Computed values

Ta-site Rh (RhTa) in Ta2O5 (Pmmn, No. 59) (12.5% Rh) was studied in DFT (LDA), where its net spin moment of the cell equals 2 μB and its largest spin moment on one atom equals 0.822 μB. Within DFT-PBEsol, N substituting for O (site 4 of 6) in MgO (P3m1) (1 in 24) is found to have a net spin moment of the cell of 1 μB and a largest spin moment on one atom of 0.650 μB. Br-site Cl (ClBr) in Cs2TlTiBr6 (I4/mmm, No. 139) (1 in 18) was studied in PBE0, where its net spin moment of the cell equals 3 μB and its largest spin moment on one atom equals 0.912 μB. Within DFT (r2SCAN), Bi substituting for Zn in KLiZnO2 (C2/m) (1 in 6) is found to have a net spin moment of the cell of 1 μB and a largest spin moment on one atom of 0.154 μB. Ge-site Co (CoGe) in GeS2 (P42/nmc, No. 137) (1 in 8) was studied in r2SCAN+D3(BJ) (remark: doubtful: the moment doesn't fit the electron count, so bands are partly filled on this k-mesh), where its net spin moment of the cell equals 3.219 μB and its largest spin moment on one atom equals 2.180 μB. P substituting for Ge in La2GeI2 (R-3m) (1 in 7) was studied in HSE06+D3(BJ) (remark: doubtful), where its net spin moment of the cell equals 1 μB. Mg-site Au (AuMg) (site 2 of 5) in Mg15Mn (P-6m2, No. 187) (1 in 30) was studied in DFT (LDA) (remark: doubtful), where its net spin moment of the cell equals 6.756 μB. K-site Ba (BaK) in K2B2S7 (P-1, No. 2) (1 in 8) was studied in r2SCAN+D4, where its net spin moment of the cell equals 1 μB and its largest spin moment on one atom equals 0.244 μB. Within DFT (LDA), a neutral Cl vacancy in Cs2TeCl4I2 (I4/mmm) (36-atom cell) is found to have a net spin moment of the cell of 1 μB and a largest spin moment on one atom of 0.543 μB. Within r2SCAN+rVV10, Sb substituting for Te (site 2 of 3) in Mg3Cd2ZnTe6 (P-4m2) (1 in 24) (remark: doubtful) is found to have a net spin moment of the cell of 1 μB and a largest spin moment on one atom of 0.317 μB. Ru-site Pd (PdRu) in Ru2Co (P-3m1, No. 164) (1 in 18) was studied in HSE12s (remark: doubtful), where its net spin moment of the cell equals 33.33 μB. O-site F (FO) in RbAgO2 (Pmmm, No. 47) (1 in 16) was studied in DFT-PBEsol, where its net spin moment of the cell equals 1 μB and its largest spin moment on one atom equals 0.175 μB.